DFT results

Q: What does HSE06 at r²SCAN's lattice give for As on Si's site next to C on Si's site in 4H-SiC [P63mc] (4H polytype, charge +1, C1 symmetry) (remark: the defect has a further local mode, which wasn't calculated)?
A: The mean distance from C to 4 C neighbours (for the defect's C) is 1.664 Å.